formula & symmetry & system & theory & distance from the Cl atom to its nearest neighbour, S (charge +1) [Å] & distance from the Cl atom to its nearest neighbour, Cd (charge -1) [Å] \\
\hline
zinc-blende CdS & F-43m & interstitial Cl & DD-RSH-CAM & 2.07 & 2.55 \\